Task: estimate the DFT (r2SCAN) result for CuInW2O8 (No. 15) (remark: doubtful: it includes the strain energy of another functional's geometry).
Answer: ΔHf -1.99 eV per atom